At the DFT (PBEsol) level, a (110) slab of Sc2Zr3Ni2 in C2/m (9.3 Å slab) shows a density of states within about 0.2 eV of the Fermi level of 1.223 states/eV per atom.
At the DFT (r2SCAN) level, a selenium dopant on a boron site in Ir3NiB3 in R-3 (16.7% Se-doped) shows a density of states within about 0.4 eV of the Fermi level of 0.346 states/eV per atom.
According to DFT (r2SCAN), Cu3Al in Pm-3n has a lattice constant a of 4.610 Å.
According to TASK, the (10-10) surface of AuAlS2 in R-3m (10.2 Å film) has an ionization energy of 5.89 eV.
According to DFT (r2SCAN), Zn5S4Te in I-4 has a calculated smallest direct gap of 2.368 eV.
According to HLE16, BaVAsO6 in P312 (remark: doubtful) has a mean electron effective mass of 1.47 m_e.
At the PET-OMAD-S (machine-learned potential) level, a rhodium dopant on an aluminum site in fluorite-type purple gold (sublattice concentration 1/32) shows a substitution energy of 0.91 eV.
According to PBEsol+DMFT, Ti2CrSi2 in P4/mbm has a largest lasting moment of a d shell in the paramagnet of 0.373 μB, a largest instantaneous moment of a d shell of 2.057 μB and a mass enhancement of the quasiparticles of 1.292.
According to DFT (r2SCAN), the (010) surface of LaPd8In2 in P-1 (6.2 Å film) has a mean distance to the nearest neighbour of 2.740 Å, a distance between the film's outermost nuclei of 5.350 Å and a shortest distance between two atoms of 2.704 Å.
At the DFT (r2SCAN) level, BaZn3Ga in I4mm shows a lattice constant a of 4.517 Å, a lattice constant c of 10.74 Å, a density of 6.113 g/cm³, a mean distance to the nearest neighbour of 2.784 Å and a shortest distance between two atoms of 2.607 Å.
According to GAM, Al9NiPt5 in R3 has a density of states within about 0.4 eV of the Fermi level of 0.231 states/eV per atom and an energy of mixing from Al3Ni2 and Al3Pt2 in the P-3m1 structure of 8.534 meV/atom.
At the rVV10 level, Ti6CN3 in P21/m shows a calculated band gap of 0.00 eV.
According to optB88-vdW, the (10-10) surface of W5Mo3 in R32 (4.1 Å film) (remark: doubtful: it includes the strain energy of another functional's geometry) has a surface energy of 3.46 J/m2.
According to MS0, a (101) slab of Ti3Fe2Al in P4/mmm (5.6 Å slab) (remark: doubtful: it includes the strain energy of another functional's geometry) has a surface energy of 2.58 J/m2.
At the DFT (PBEsol) level, a neutral titanium vacancy (7-fold site) in Zr3Ti4NiSi8 in Pm (32-atom simulation cell) shows a density of states within about 0.4 eV of the Fermi level of 0.533 states/eV per atom.
According to DFT (r2SCAN), a (110) slab of CuZnAs in F-43m (6.1 Å slab) has a work function of 4.74 eV.
At the r²SCAN+D3(BJ) level, an antimony dopant on a selenium site in In2TeSe in Cm (sublattice concentration 1/9) shows a lattice constant a of 11.83 Å, a lattice constant b of 4.284 Å, a lattice constant c of 5.042 Å, a mean distance from the doped site to its 3 nearest neighbours of 2.881 Å and a change in volume per atom of 0.999 %.
According to DFT (PBEsol), Cs2NH5 in Cm has a bulk modulus of 10 GPa.
At the r²SCAN+SOC level, the (110) surface of Au8Ag in I4/mmm (6.1 Å film) (remark: doubtful) shows a density of states within about 0.2 eV of the Fermi level of 0.331 states/eV per atom.
According to HSEsol, a (111) slab of EuPd3 in Pm-3m (9.5 Å slab) has a work function of 3.48 eV.
At the r²SCAN+SOC level, the (10-11) surface of Ru4Ir in R-3m (4.6 Å film) shows a work function of 4.99 eV.
According to SevenNet-l3i5 (machine-learned potential), a (10-10) slab of Sc3NiAl5 in P-62m (11.6 Å slab) has a surface energy of 1.26 J/m2.
According to DFT (PBEsol), Cd2Ge in Fm-3m has a volume of 22.5 Å³/atom.
At the DFT (r2SCAN) level, K3WS4 in I-43m shows a lattice constant a of 7.695 Å.